First-principles data

r²SCAN gives scandium nickel platinum silicide (Sc2Ni3PtSi4) in P-4m2, no. 115 a plasma frequency of 3.96 eV, a rms Fermi velocity of 4.87 ×10⁵ m/s, a resistivity times mean free path of 16.8 ×10⁻¹⁶ Ω m², a lowest plasma frequency of 3.82 eV, a highest plasma frequency of 4.03 eV and a resistivity times mean free path along best axis of 15.5 ×10⁻¹⁶ Ω m². r²SCAN predicts that intermetallic CaHfTaIr2 in I-4m2, no. 119 has a plasma frequency of 3.54 eV, a rms Fermi velocity of 4.29 ×10⁵ m/s, a resistivity times mean free path of 17.9 ×10⁻¹⁶ Ω m², a lowest plasma frequency of 3.47 eV, a highest plasma frequency of 3.68 eV and a resistivity times mean free path along best axis of 16.0 ×10⁻¹⁶ Ω m². r²SCAN predicts that rhodium tin phosphide (Rh4Sn3P) in Pm, no. 6 has a plasma frequency of 3.88 eV, a rms Fermi velocity of 4.64 ×10⁵ m/s, a resistivity times mean free path of 16.8 ×10⁻¹⁶ Ω m², a lowest plasma frequency of 2.21 eV, a highest plasma frequency of 5.21 eV and a resistivity times mean free path along best axis of 10.5 ×10⁻¹⁶ Ω m². r²SCAN predicts that intermetallic Zr3Ni8Cu in R3m, no. 160 has a plasma frequency of 2.29 eV, a rms Fermi velocity of 1.88 ×10⁵ m/s, a resistivity times mean free path of 19.3 ×10⁻¹⁶ Ω m², a lowest plasma frequency of 1.65 eV, a highest plasma frequency of 2.55 eV and a resistivity times mean free path along best axis of 15.8 ×10⁻¹⁶ Ω m². r²SCAN predicts that Ag3TeSe in R32, no. 155 has a plasma frequency of 0.67 eV, a rms Fermi velocity of 1.64 ×10⁵ m/s, a resistivity times mean free path of 206 ×10⁻¹⁶ Ω m², a lowest plasma frequency of 0.48 eV, a highest plasma frequency of 0.94 eV and a resistivity times mean free path along best axis of 123 ×10⁻¹⁶ Ω m². r²SCAN predicts that intermetallic Y2Sc3 in I4/mmm, no. 139 has a plasma frequency of 2.02 eV, a rms Fermi velocity of 2.30 ×10⁵ m/s, a resistivity times mean free path of 32.8 ×10⁻¹⁶ Ω m², a lowest plasma frequency of 1.47 eV, a highest plasma frequency of 2.25 eV and a resistivity times mean free path along best axis of 26.9 ×10⁻¹⁶ Ω m². r²SCAN gives intermetallic RhPtAgSn in F-43m, no. 216 a plasma frequency of 5.81 eV, a rms Fermi velocity of 5.69 ×10⁵ m/s and a resistivity times mean free path of 9.67 ×10⁻¹⁶ Ω m². r²SCAN gives intermetallic TiPt2Cu in Pmmn, no. 59 a plasma frequency of 4.65 eV, a rms Fermi velocity of 5.39 ×10⁵ m/s, a resistivity times mean free path of 13.3 ×10⁻¹⁶ Ω m², a lowest plasma frequency of 3.33 eV, a highest plasma frequency of 5.54 eV and a resistivity times mean free path along best axis of 9.86 ×10⁻¹⁶ Ω m². r2SCAN+rVV10 gives CuSnOS in P4/nmm a plasma frequency of 3.22 eV, a rms Fermi velocity of 4.73 ×10⁵ m/s, a resistivity times mean free path of 23.9 ×10⁻¹⁶ Ω m², a lowest plasma frequency of 0.68 eV, a highest plasma frequency of 3.91 eV and a resistivity times mean free path along best axis of 16.4 ×10⁻¹⁶ Ω m². r²SCAN gives yttrium ruthenium palladium boride (YRuPd2B) in P4/mmm, no. 123 a plasma frequency of 2.29 eV, a rms Fermi velocity of 4.71 ×10⁵ m/s, a resistivity times mean free path of 48.7 ×10⁻¹⁶ Ω m², a lowest plasma frequency of 2.19 eV, a highest plasma frequency of 2.47 eV and a resistivity times mean free path along best axis of 41.6 ×10⁻¹⁶ Ω m². r²SCAN predicts that Ca4RhZn in C2/c has a plasma frequency of 2.73 eV, a rms Fermi velocity of 3.83 ×10⁵ m/s, a resistivity times mean free path of 26.9 ×10⁻¹⁶ Ω m², a lowest plasma frequency of 2.32 eV, a highest plasma frequency of 3.40 eV and a resistivity times mean free path along best axis of 18.6 ×10⁻¹⁶ Ω m². r²SCAN predicts that NaCrAsO in Pmma, no. 51 has a plasma frequency of 2.27 eV, a rms Fermi velocity of 3.26 ×10⁵ m/s, a resistivity times mean free path of 33.6 ×10⁻¹⁶ Ω m², a lowest plasma frequency of 0.92 eV, a highest plasma frequency of 3.07 eV and a resistivity times mean free path along best axis of 20.3 ×10⁻¹⁶ Ω m². r²SCAN predicts that Ca4Au5Ge3 in Cm has a plasma frequency of 2.67 eV, a rms Fermi velocity of 3.91 ×10⁵ m/s, a resistivity times mean free path of 33.3 ×10⁻¹⁶ Ω m², a lowest plasma frequency of 1.55 eV, a highest plasma frequency of 3.83 eV and a resistivity times mean free path along best axis of 16.3 ×10⁻¹⁶ Ω m². r²SCAN predicts that barium magnesium gallium silicide (Ba2Mg4GaSi3) in P-4m2, no. 115 has a plasma frequency of 3.31 eV, a rms Fermi velocity of 4.92 ×10⁵ m/s, a resistivity times mean free path of 26.4 ×10⁻¹⁶ Ω m², a lowest plasma frequency of 1.08 eV, a highest plasma frequency of 3.98 eV and a resistivity times mean free path along best axis of 19.0 ×10⁻¹⁶ Ω m². r²SCAN gives RhIr2O6 in P321 a plasma frequency of 1.26 eV, a rms Fermi velocity of 1.17 ×10⁵ m/s, a resistivity times mean free path of 39.3 ×10⁻¹⁶ Ω m², a lowest plasma frequency of 1.05 eV, a highest plasma frequency of 1.59 eV and a resistivity times mean free path along best axis of 25.8 ×10⁻¹⁶ Ω m². r²SCAN predicts that strontium platinum germanide (SrPt3Ge) in P4/nmm, no. 129 has a plasma frequency of 3.16 eV, a rms Fermi velocity of 5.15 ×10⁵ m/s, a resistivity times mean free path of 27.9 ×10⁻¹⁶ Ω m², a lowest plasma frequency of 2.73 eV, a highest plasma frequency of 3.88 eV and a resistivity times mean free path along best axis of 19.5 ×10⁻¹⁶ Ω m². r²SCAN gives intermetallic Sc3PdAg2 in P4/mmm, no. 123 a plasma frequency of 5.12 eV, a rms Fermi velocity of 5.17 ×10⁵ m/s, a resistivity times mean free path of 10.2 ×10⁻¹⁶ Ω m², a lowest plasma frequency of 4.37 eV, a highest plasma frequency of 5.46 eV and a resistivity times mean free path along best axis of 9.41 ×10⁻¹⁶ Ω m². r²SCAN predicts that Ba3Cu2Ga2 in C2/m has a plasma frequency of 2.10 eV, a rms Fermi velocity of 2.77 ×10⁵ m/s, a resistivity times mean free path of 35.7 ×10⁻¹⁶ Ω m², a lowest plasma frequency of 1.75 eV, a highest plasma frequency of 2.54 eV and a resistivity times mean free path along best axis of 26.7 ×10⁻¹⁶ Ω m². r²SCAN predicts that cerium copper fluoride (CeCuF5) in C2/c, no. 15 has a plasma frequency of 0.78 eV, a rms Fermi velocity of 0.55 ×10⁵ m/s, a resistivity times mean free path of 81.4 ×10⁻¹⁶ Ω m², a lowest plasma frequency of 0.13 eV, a highest plasma frequency of 1.28 eV and a resistivity times mean free path along best axis of 29.9 ×10⁻¹⁶ Ω m². r²SCAN gives DyNi4Si in Cmmm a plasma frequency of 4.45 eV, a rms Fermi velocity of 4.19 ×10⁵ m/s, a resistivity times mean free path of 11.2 ×10⁻¹⁶ Ω m², a lowest plasma frequency of 3.87 eV, a highest plasma frequency of 5.10 eV and a resistivity times mean free path along best axis of 9.50 ×10⁻¹⁶ Ω m². r²SCAN predicts that intermetallic Sc4ZnIn3 in P4/mmm, no. 123 has a plasma frequency of 3.13 eV, a rms Fermi velocity of 4.37 ×10⁵ m/s, a resistivity times mean free path of 25.8 ×10⁻¹⁶ Ω m², a lowest plasma frequency of 1.65 eV, a highest plasma frequency of 3.65 eV and a resistivity times mean free path along best axis of 19.6 ×10⁻¹⁶ Ω m². r2SCAN+rVV10 gives AgAuTe2Se2 in P2/c, no. 13 a plasma frequency of 0.83 eV, a rms Fermi velocity of 3.74 ×10⁵ m/s, a resistivity times mean free path of 279 ×10⁻¹⁶ Ω m², a lowest plasma frequency of 0.70 eV, a highest plasma frequency of 0.96 eV and a resistivity times mean free path along best axis of 216 ×10⁻¹⁶ Ω m². r2SCAN+U predicts that cerium thorium oxide (Ce4ThO9) in I-4, no. 82 has a plasma frequency of 0.21 eV, a rms Fermi velocity of 0.12 ×10⁵ m/s, a resistivity times mean free path of 151 ×10⁻¹⁶ Ω m², a lowest plasma frequency of 0.19 eV, a highest plasma frequency of 0.22 eV and a resistivity times mean free path along best axis of 146 ×10⁻¹⁶ Ω m². r²SCAN gives intermetallic BaYPt2Ga2 in P-3m1, no. 164 a plasma frequency of 4.41 eV, a rms Fermi velocity of 5.62 ×10⁵ m/s, a resistivity times mean free path of 15.9 ×10⁻¹⁶ Ω m², a lowest plasma frequency of 2.19 eV, a highest plasma frequency of 5.18 eV and a resistivity times mean free path along best axis of 12.2 ×10⁻¹⁶ Ω m².